TiPdAu6 (space group C2/m), substitutional Zn impurity at the Pd site, 1 in 4; HSE06; substitution energy E_sub: -0.19 eV
CaWO4 (space group P2/c), Sr substituting for Ca, 1 in 4; DD-RSH-CAM; calculated largest Eg near the Fermi energy: 6.449 eV; calculated energy gap between occupied and unoccupied states: 6.449 eV
Cu6InO8Cl (space group Fm-3m), neutral He interstitial, 32-atom cell, from the pure elements; r²SCAN; defect formation enthalpy ΔHf: 0.99 eV
γ-TaNO, (001) face, 6.4 Å film; optB88-vdW (remark: doubtful: it includes the strain energy of another functional's geometry); surface energy γ: 1.29 J/m2
ScTi3, (001) film, about 9 Å thick ({0001} on the underlying hexagonal axes), with Sn for the outermost Sc; PBEsol; electron work function: 4.34 eV
Y3SnC (space group R-3m); TM; density of electronic states g(E) within roughly 0.4 eV on either side of the Fermi level: 0.429 states/eV per atom
LaAg2Zn (space group R-3m); r²SCAN; V/N: 22.6 Å³/atom
Ca2PtAu (space group P4/mmm), (110) face, 7.4 Å film; r²SCAN; electron work function: 3.08 eV